Calculated properties

- Zn4SeS3 [P-43m], W on Zn's site, an ordered alloy: DD-RSH-CAM nearest-neighbour W–S distance, charge state +3 2.24 Å, W off-site displacement, q = +3 0.03 Å, nearest-neighbour W–S distance, charge state +2 2.31 Å, W off-site displacement, q = +2 0.03 Å, nearest-neighbour W–S distance, charge state +1 2.35 Å, W off-site displacement, q = +1 0.22 Å